## diamond cubic Si in Fd-3m, interstitial F next to interstitial O, net spin 1 μB at charge 0 and 0 μB at charge -1, in a metastable form at charge -1
HISS results
remark: one charge is never the lowest (negative U); one charge would lose its carrier to a band
total mass-weighted distortion ΔQ (0/-1): 1.58 amu^½ Å
maximum ionic displacement between the 0 and -1 charge states: 0.27 Å

## gallium mononitride, Mg incorporated on the Ga sublattice paired with a missing N atom (Mg_Ga–v_N), net spin 0 μB at charge +2 and 1 μB at charge +1
r2SCAN meta-GGA results
remark: one charge is never the lowest (negative U)
total mass-weighted distortion ΔQ (+2/+1): 3.72 amu^½ Å
maximum ionic displacement between the +2 and +1 charge states: 0.25 Å